{"compound": "diamond-cubic Ge", "space_group": "Fd-3m", "system": "Be on Ge's site, charge -2, no free-carrier scattering, 1e20 defects/cm³", "method": "PBEsol (partly with r2SCAN force constants) + T-matrix and Boltzmann transport", "remark": "the same calculation in r2SCAN missed its lab check on dopants that give free carriers; from a small supercell, whose images affect the defect strongly; the host's gap nearly or wholly closes in this functional", "mode-averaged phonon scattering rate at 0.5 THz due solely to defect-induced mass disorder [ns⁻¹]": 0.010, "mode-averaged phonon scattering rate at 1 THz due solely to defect-induced mass disorder [ns⁻¹]": 0.17, "mode-averaged phonon scattering rate at 1.5 THz due solely to defect-induced mass disorder [ns⁻¹]": 1.1, "mode-averaged phonon scattering rate at 2 THz due solely to defect-induced mass disorder [ns⁻¹]": 6.3, "mode-averaged phonon scattering rate at 3 THz due solely to defect-induced mass disorder [ns⁻¹]": 33, "mode-averaged phonon scattering rate at 4 THz due solely to defect-induced mass disorder [ns⁻¹]": 9.1}
{"compound": "scission of chemisorbed SiCl2F into adsorbed SiClF and adsorbed Cl on CsCl-type RuSi(110) with Ru/Si termination", "method": "harmonic transition-state theory on rev-vdW-DF2", "remark": "this method missed its lab check on barriers; the saddle is mainly another motion than the bond's breaking", "log10 k_fwd (s⁻¹) at 200 °C": 4.1, "log10 k_fwd (s⁻¹) at 300 °C": 5.7, "log10 k_fwd (s⁻¹) at 400 °C": 6.8, "lg(k_rev/s⁻¹) at 300 °C, site-normalised, unit coverages": 8.7}
{"compound": "a-InGaZnO (In:Ga:Zn = 1:1:2)", "system": "O atom (neighbours Ga at 1.81 Å (which has 3 O), Zn at 1.95 Å (4 O), In at 2.03 Å (5 O); 2.79 Å from the defect) at an O vacancy (charge +1; the missing O was bonded to 2 Ga and 1 Zn; nearest metals Ga at 1.9 Å, Zn at 2.6 Å, Ga at 2.9 Å, Zn at 3.1 Å and Zn at 3.2 Å)", "method": "HSE06 on r2SCAN geometries", "remark": "a learned potential made the glass; this form is never the stable one in HSE06", "spin-up minus spin-down s-electron count in the atomic PAW sphere [electrons]": 0.006, "α minus β p-electron population in the atom's PAW sphere [electrons]": 0.050}
{"compound": "product complex for the gas-phase ligand-exchange reaction CrO2Cl2 + Zn(C2H5)2 → CrO2(C2H5)Cl + Zn(C2H5)Cl", "system": "multiplicity = 1", "method": "ωB97X-D3(BJ)", "entropy change from the isolated reactants at 298 K and 1 bar [J/(mol K)]": -166.1, "sum of Hirshfeld atomic charges Σq over the fragment from reactant 1 [e]": -0.34}
{"compound": "BH3/Mo(321)", "method": "rev-vdW-DF2", "minimum bond length from adsorbed-species boron to surface molybdenum [Å]": 2.36, "minimum bond length from adsorbed-species hydrogen to surface molybdenum [Å]": 1.90, "r_max(B–H), adsorbate-internal bonds [Å]": 1.39}
{"compound": "a Si dangling bond (backed by two N and one O) near the interface of SiO2 on Si3N4", "system": "0.7 Å into the amorphous Si3N4 from interface 2", "method": "HISS", "remark": "one site in one model; the same calculation in HSE06 missed its lab check", "thermodynamic charge-state transition energy (0/-1) measured from the valence band top of amorphous Si3N4 [eV]": 3.03}
{"compound": "one carbon atom incorporated on the nickel sublattice of NiSi2 at 3.8 Å below the silicon-terminated (111) face", "system": "off-site relaxation of C", "method": "BEEF-vdW on rescaled rev-vdW-DF2 geometries", "remark": "the same calculation in rev-vdW-DF2 missed its lab check on pure metals; a whole plane shifted sideways, so it may depend on the slab's size", "formation energy of substitutional C from gaseous CH4, yielding 2 H2(g) and ferromagnetic bulk Ni [eV]": 5.02}
{"compound": "the gas-phase dissociation Ru(Me-amd)2(CO)2⁻ → Ru(Me-amd)2(CO)⁻ (rearranged) + CO", "system": "Me-amd: N,N'-dimethylacetamidinato", "method": "ωB97M-V//ωB97X-D3(BJ)", "remark": "not checked against measurements", "E_diss at 0 K [eV]": 1.03}
{"compound": "H-covered Si(001)-2×1", "system": "band of the rock of SiH2 bonded to two Si (mixed with the rock of GeH2 bonded to two Si; one mode per cell) at the reacting site before the step H* + H* → H2(g) (with both atoms from the first of two neighbouring top atoms that aren't dimerised (SiH-H and GeH-H); each site atom also has an outer H), 2.4 nm² cell", "method": "r2SCAN+rVV10", "remark": "not checked against measurements; this method's intensities are noisy on Si and Ge, and weak ones by twofold or more; less sure, as it couples to atoms that were held", "infrared intensity per cell for polarization perpendicular to the surface [km/mol]": 0.1}
{"compound": "hexagonal TaSi2", "space_group": "P6_222, #180", "system": "platinum diffusion by exchange with a vacancy, on the Si sublattice, in a pair with one Si vacancy", "method": "PBEsol on r2SCAN geometries", "remark": "the same calculation in r2SCAN missed its lab check", "activation energy of diffusion at a fixed vacancy concentration [eV]": 0.93}
{"compound": "gaseous Hf(O)H2", "system": "name: dihydridooxohafnium", "method": "r2SCAN-D4//ωB97X-D3(BJ)", "remark": "not checked against measurements", "ionization energy without geometry relaxation [eV]": 10.04, "adiabatic ionization potential with rearrangement of the cation [eV]": 7.41, "VEA [eV]": 1.48, "adiabatic electron affinity E_ea [eV]": 1.51, "vertical photodetachment energy of the anion [eV]": 1.63}
{"compound": "beta-Si3N4", "system": "Vac(N)–Vac(Si) center, N site in a shell of 3 Si, mean radius 1.74 Å, charge states 0 and -1 with net moments of 1 μB and 0 μB respectively, the 0 state being metastable", "method": "HISS", "remark": "such values missed their lab check", "E_em^vert (e⁻ capture, initial q = 0) [eV]": 3.90, "vertical photoionisation energy for electron release from charge state -1 [eV]": 5.84, "vertical transition energy for radiative hole capture, initial charge state -1 [eV]": 0.78, "vertical photoionisation energy for hole release from charge state 0 [eV]": 2.73}
{"compound": "a-HfO2 with a surface OH coverage of 6.7 per nm²", "system": "reaction [C6H13S]* + HfCl4 → Cl* + [C6H13S]HfCl3 at a full inhibitor layer of hexanethiol (bound by HexSH + OH* → C6H13S* + H2O; 4.2 per nm²), less one molecule per cell,, 1.19 nm² surface unit cell", "method": "ωB97M-V//r2SCAN+rVV10", "remark": "not checked against measurements; one patch of a glass that a learned potential made; the separated products may be too high", "net reaction energy with reactants and products at infinite separation [eV]": 0.33}
{"compound": "the reaction iPr-amd* → CH3CH(CH2)NC(CH3)NCH(CH3)CH3* + H* on Al-terminated θ-CuAl2(001)", "system": "iPr-amd: N,N'-diisopropylacetamidinate", "method": "optB88-vdW//rev-vdW-DF2", "remark": "not checked against measurements", "reaction energy with each species adsorbed separately [eV]": 0.13}
{"compound": "bare Cu(111)", "system": "p-toluidine adsorbed, 0.88 nm² cell", "method": "r2SCAN+rVV10", "d_min(N_molecule–Cu_surface) [Å]": 2.19, "net charge of the adsorbed molecule by Bader charge analysis [e]": 0.04}
{"compound": "a-InGaZnO (In:Ga:Zn = 2:2:1)", "system": "O atom (neighbours Ga at 1.93 Å (which has 6 O), In at 2.14 Å (6 O), In at 2.17 Å (5 O), In at 2.27 Å (6 O); 2.45 Å from the defect) at interstitial H (charge -1; as H on metal; nearest metals Zn at 1.9 Å, In at 1.9 Å, In at 2.1 Å, In at 3.2 Å and In at 3.3 Å)", "method": "r2SCAN ΔSCF", "remark": "not checked against measurements; a learned potential made the glass; usually not the lowest form at this charge; without the cell's charged background, about 0.2 eV higher per unit of positive charge", "O 1s chemical shift in binding energy, referenced to the average of all O sites in the defect-free film [eV]": -0.48}
{"compound": "gas-phase dissociation BHEt2 → BEt2 + H", "method": "r2SCAN-D4//ωB97X-D3(BJ)", "remark": "not checked against measurements", "0 K bond dissociation energy [eV]": 4.19}
{"compound": "HCO adsorbed on Ru(0001) precovered with 1.3 PhEt per nm²", "system": "1.59 nm² cell, PhEt: ethylbenzene", "method": "r2SCAN+rVV10//rev-vdW-DF2", "remark": "the same calculation in rev-vdW-DF2 missed its lab check on clean surfaces; an adsorbed state may be short-lived", "energy of formation from CH4(g), H2O(g) and H2(g) [eV]": 1.10}
{"compound": "nitrogen incorporated in place of oxygen in a low-density amorphous InGaZnO4 network (mass density 4.75 g/cm³)", "system": "O site, original bond lengths Ga–O 1.88 Å, Zn–O 2.01 Å, In–O 2.26 and 2.45 Å", "method": "HSE", "remark": "a learned potential made the glass; not checked against measurements, and a related check on crystals missed; one site in one model", "ε(+1/−1) − E_v [eV]": 1.79}
{"compound": "gas-phase reaction ZnH(CF3) → ZnH + CF3", "method": "a collision-limit estimate on PBE0-D3(BJ)", "remark": "not checked against measurements", "upper-bound log10 k(p→∞) at 200 °C, with k in s⁻¹": -13.8, "upper-bound log10 k(p→∞) at 300 °C, with k in s⁻¹": -8.4, "upper-bound log10 k(p→∞) at 400 °C, with k in s⁻¹": -4.5}
{"compound": "beta-Ga2O3", "space_group": "C2/m, #12", "system": "He(i), in the lowest-energy configuration along its migration path", "method": "HSE", "remark": "not checked against measurements", "minimum principal component of the elastic dipole tensor for q = 0 (positive = expansive) [eV]": 2.3, "middle principal value of the elastic dipole tensor P_ij at q = 0 (positive = expands the crystal) [eV]": 5.8, "largest principal value of the elastic dipole tensor in charge state 0 (positive for lattice expansion) [eV]": 7.4}
{"compound": "an intermediate of the gas-phase ligand exchange Ga(CH3)3 + AlI3 → Ga(CH3)2I + Al(CH3)I2", "system": "singlet, with both the old and the new bonds", "method": "ωB97X-D3(BJ)", "separation of the aluminum and carbon atoms between which the reaction forms a bond [Å]": 2.04, "Al-C Mayer bond order (bond formed by the reaction)": 0.83}
{"compound": "gas-phase reaction Mo(NtBu)2Et2 → Mo(NtBu)2Et + Et", "method": "PBE0-D3(BJ)", "DH_298 (bond dissociation enthalpy) [kJ/mol]": 255.5, "ΔS_rxn at 298 K and 1 bar [J/(mol K)]": 194}
{"compound": "WC", "space_group": "P-6m2", "system": "O migration by the interstitial mechanism, at the highest saddle for diffusion in three dimensions, O next to 1 C and 1 W", "method": "r²SCAN", "Bader charge on O [e]": -1.14, "O Bader volume [Å^3]": 7.0}
{"compound": "gas-phase dissociation ZnH(OSiMe3)⁻ → Zn(OSiMe3) + H⁻", "method": "ωB97M-V//ωB97X-D3(BJ)", "remark": "not checked against measurements", "E_diss at 0 K [eV]": 2.78}
{"compound": "cubic TiN", "space_group": "Fm-3m, #225", "system": "free-standing 3.06 nm thick (111) film, 25-atomic-layer slab, Ti termination on both surfaces, 300 K, current ∥ [1-21]", "method": "RPBE on rescaled r2SCAN geometries", "remark": "not checked against measurements", "ballistic conductance divided by width (G_b/W) [G₀/nm]": 27.2, "conductance per unit cross-section in the ballistic limit [×10¹⁵ S/m²]": 0.683, "per-area ballistic conductance ratio (G/A)/(G/A)_bulk": 0.543, "electrical conductivity normalized to the bulk value for the same constant relaxation time": 0.354, "relative contribution of the majority spin channel to the total ballistic conductance [%]": 48}
{"compound": "P21/c monoclinic ZrO2 with 6.25% La and 3.12% Ge cation-site substitution and 1.56% compensating O-site vacancies", "system": "fully relaxed, single Zr29La2GeO63 SQS", "method": "r²SCAN", "direction-averaged clamped-strain static permittivity": 21.8, "ε_min^S (static, smallest principal value)": 18.2, "intermediate principal static dielectric constant (strain-clamped)": 22.0, "highest principal component of the static clamped-strain permittivity": 25.3}
{"compound": "0°-aligned HfSe2-on-ZrSe2 heterobilayer in the AbC AbC registry", "system": "anion positions in capital letters, lowest plane first, strained to remove the lattice mismatch", "method": "rev-vdW-DF2 with spin-orbit coupling", "remark": "not checked against measurements", "energy of the valence band top at the Gamma point measured from the vacuum level above [eV]": -5.474, "proportion of the valence-band-edge state localised in layer 1 from the bottom [%]": 60, "proportion of the valence-band-edge state localised in layer 2 from the bottom [%]": 40, "energy of the conduction band bottom at M with the top-side vacuum level set to zero [eV]": -5.318, "fraction of the CBM state localized on layer 1 from the bottom [%]": 91, "fraction of the CBM state localized on layer 2 from the bottom [%]": 9}
{"compound": "O vacancy near the interface in Hf0.5Zr0.5O2/SiO2/Si(001)", "system": "4.6 Å into the amorphous Hf0.5Zr0.5O2 from interface 2, the first interface of SiO2 with Hf0.5Zr0.5O2, total charge +1, reaction: H in the O vacancy → the vacancy + H on a nearby anion", "method": "HSE", "remark": "one path at one site in one model; an end point may not be fully relaxed; more than one step, with one saddle converged; the path dips below its start; the reactants have a lower arrangement; not checked against measurements", "forward energy barrier [eV]": 1.50}
{"compound": "Cl in place of Si at the CoSi(001) (B20) / TiN(111) (N-terminated) coincidence interface", "system": "one solute atom per 1.15 nm², with TiN strained 1.5% and -2.4% to fit a 6:15 surface-cell match at 0° rotation", "method": "RPBE", "remark": "not checked against measurements; an idealized interface, with no sites tried inside the TiN; the host has moments that may be an artifact; the interface was relaxed in a higher electronic state", "lowest segregation energy, referenced to a substitutional site in bulk CoSi (negative values favour segregation) [eV]": -1.84}
{"compound": "gaseous BHCl", "system": "name: chlorohydridoboron", "method": "ωB97X-D3(BJ)", "energy of zero-point vibrations [eV]": 0.274}
{"compound": "gaseous SnCl3I⁺", "system": "doublet, cation of: trichloroiodotin", "method": "ωB97X-D3(BJ)", "minimum center–ligand bond length r(Sn–Cl) [Å]": 2.241, "center-to-ligand d_max(Sn–Cl) [Å]": 2.253, "Sn–I interatomic distance [Å]": 2.803, "smallest angle between two Sn–Cl bonds at the same Sn atom [degrees]": 116, "θ_max(Cl–Sn–Cl) [degrees]": 117, "minimum bond angle θ(Cl–Sn–I) [degrees]": 93}